First-principles data

1. CaNbPd6 (P4/mmm): AM05 (remark: doubtful) density of states N(E) averaged over approximately EF ± 0.4 eV 0.506 states/eV per atom